Computed values

Calculations on $\mathrm{F_{N}}$-$\mathrm{F_{N}}$ in wurtzite GaN (P6$_{3}$mc, hexagonal) (charge state +2, C1 symmetry) with r²SCAN yield an average F–Ga bond length (2 bonds) for the defect F atom closer to its nearest Ga of 2.045 Å, an average distance to 2 neighbouring Ga atoms from the defect F whose closest Ga is further away of 2.083 Å and a net spin magnetic moment of 0 Bohr magnetons.